formula; case; method; remark; ΔE_sol (free gas → lowest-energy site, negative if exothermic, median over 5 cells) [eV]
amorphous SiO2 of ordinary density, built by bond switching; one Xe atom; PBE0-D3(BJ) on r²SCAN+rVV10 geometries; "not checked against measurements; the glass is a bond-switching model"; -0.30